Formula & Space group & System & Functional & Remark & Result \\
\hline
orthorhombic nickel monogermanide (0 1 1) surface & - & slab: large & RPBE & - & RPBE-calculated hydrogen adsorption energy ΔE_H* 0.00 eV; CH$_3$ adsorption energy (RPBE) 0.45 eV; H adsorption energy minus CH$_3$ adsorption energy (RPBE) -0.44 eV \\
NiPt (1 1 2) surface & No. 141 & - & RPBE & - & RPBE-calculated hydrogen adsorption energy ΔE_H* -0.32 eV; RPBE-calculated oxygen adsorption energy ΔE_O* 0.89 eV; difference in energy of adsorption (H minus O) at the GGA-RPBE level -1.22 eV \\
Zr$_2$CSb$_2$ (0001) surface & No. 164 & slab: large & RPBE & - & RPBE-calculated hydrogen adsorption energy ΔE_H* 0.93 eV \\
Fe3CuAl4 & P4/mmm & (110) surface & RPBE & - & RPBE-calculated hydrogen adsorption energy ΔE_H* -0.55 eV; RPBE-calculated nitrogen adsorption energy ΔE_N* -0.74 eV; difference in energy of adsorption (H minus N) at the GGA-RPBE level 0.20 eV \\
ScAg$_2$In (1 1 0) surface & No. 225 & slab: large & RPBE & - & RPBE-calculated hydrogen adsorption energy ΔE_H* -0.22 eV; CO adsorption energy (RPBE) -1.09 eV; H adsorption energy minus CO adsorption energy (RPBE) 0.87 eV \\
Pt$_2$NiAl (1 1 1) surface & No. 123 & - & RPBE & - & RPBE-calculated hydrogen adsorption energy ΔE_H* -0.47 eV; OH adsorption energy (RPBE) -0.19 eV; H adsorption energy minus OH adsorption energy (RPBE) -0.29 eV \\
Mg$_2$Pt$_3$Bi (0 0 1) surface & No. 129 & - & RPBE & - & RPBE-calculated hydrogen adsorption energy ΔE_H* 0.24 eV \\
Ba$_5$Ta$_4$O$_{14}$ (1 0 0) surface & No. 65 & slab: large & RPBE & - & RPBE-calculated hydrogen adsorption energy ΔE_H* -0.24 eV \\
Nd$_2$Ni$_2$Sn (0 0 1) surface & No. 71 & - & RPBE & - & RPBE-calculated hydrogen adsorption energy ΔE_H* -0.32 eV; RPBE-calculated nitrogen adsorption energy ΔE_N* -0.91 eV; difference in energy of adsorption (H minus N) at the GGA-RPBE level 0.60 eV \\
Ag13Zn2 & P-1 & - & RPBE & relaxed again to a volume 8% larger than its try's & RPBE-calculated hydrogen adsorption energy ΔE_H* 0.29 eV; OH adsorption energy (RPBE) 0.05 eV \\
Ag$_2$CrS$_2$F (10-12) surface & No. 164 & - & RPBE & - & RPBE-calculated hydrogen adsorption energy ΔE_H* 0.69 eV \\
Rh$_7$PdZn$_6$Te (0001) surface & No. 156 & - & RPBE & - & RPBE-calculated hydrogen adsorption energy ΔE_H* -0.45 eV \\